Computed values

| formula | space group | case | method | remark | result |
|---|---|---|---|---|---|
| In2Pd4Mg3 | P-3m1 | - | BLYP | - | D(E) averaged from about 0.4 eV below to about 0.4 eV above E_F 0.360 states/eV per atom |
| ScAu4 | C2/m | neutral Sc vacancy, 30-atom cell | HSE06 | doubtful: the average over energy may be far from the value at the Fermi level itself, and can even change the other way | D(E) averaged from about 0.4 eV below to about 0.4 eV above E_F 0.285 states/eV per atom |
| GaAuHf4N2 | P-6m2 | - | HSE06 | - | D(E) averaged from about 0.4 eV below to about 0.4 eV above E_F 0.265 states/eV per atom |
| FeMnZrP2 | I-4m2 | neutral manganese vacancy defect, 25-atom cell | PBEsol | - | D(E) averaged from about 0.4 eV below to about 0.4 eV above E_F 0.683 states/eV per atom |
| InCu2Pt3 | C2/m | palladium dopant on a platinum site (next to 6 Cu, 2 In and 4 Pt), 1 in 18 | r2SCAN+SOC | - | D(E) averaged from about 0.4 eV below to about 0.4 eV above E_F 0.386 states/eV per atom |
| Al4Mg8Ca | C2/m | neutral magnesium vacancy defect (12-fold site), 26-atom cell | r2SCAN | - | D(E) averaged from about 0.4 eV below to about 0.4 eV above E_F 0.385 states/eV per atom |
| C15 Pt2Ce | - | - | r2SCAN+SOC | - | D(E) averaged from about 0.4 eV below to about 0.4 eV above E_F 0.932 states/eV per atom; largest on-site spin moment 0.948 μ_B; magnitude of the largest atomic orbital magnetic moment 0.192 μ_B |
| Cr4WHf | F-43m | neutral tungsten vacancy defect, 24-atom cell | r2SCAN | - | D(E) averaged from about 0.4 eV below to about 0.4 eV above E_F 0.821 states/eV per atom |
| In3HfSc2 | P4/mmm | neutral hafnium-on-indium antisite (next to 4 Hf, 4 In and 4 Sc), 24-atom cell | r2SCAN+SOC | - | D(E) averaged from about 0.4 eV below to about 0.4 eV above E_F 0.819 states/eV per atom |
| NbMo5PtAg | Pmm2 | neutral Mo vacancy (site 3 of 3), 32-atom cell | PBEsol | - | D(E) averaged from about 0.4 eV below to about 0.4 eV above E_F 0.958 states/eV per atom |
| Co3Ti7 | P63mc | neutral hydrogen at an interstitial site, 40-atom cell | mBEEF | - | D(E) averaged from about 0.4 eV below to about 0.4 eV above E_F 1.166 states/eV per atom |
| iridium monoboride | Pnma | - | HSEsol | - | D(E) averaged from about 0.4 eV below to about 0.4 eV above E_F 0.077 states/eV per atom |